DFT results

Q: What does r²SCAN give for Y2PtGe (Pmn21)?
A: The formation energy per atom is -1.19 eV per atom.